Computed values

Ga2SrSiN4 (I-42m) / PET-MAD-S 1.6 (machine-learned potential) / formation enthalpy: -0.84 eV/atom
Cd3N2 (C2/m), at the lattice parameters of Ca3N2 / DFT (r2SCAN) / electronic DOS in a window of about ±0.4 eV centered on the Fermi energy: 0.200 states/eV per atom